According to DFT-HSE06, CsNO3 (space group R32) has a theoretical energy gap of 5.1 eV.